According to PET-MAD-S 1.6 (machine-learned potential), NbAlC (niobium aluminum carbide) in P4/nmm (remark: doubtful: the cell is unstable against strain in DFT) has a bulk modulus of 190 GPa. According to DFT-PBE, In3P2As in I-4m2 (remark: doubtful: it includes the strain energy of another functional's geometry) has a formation energy of -0.24 eV/atom.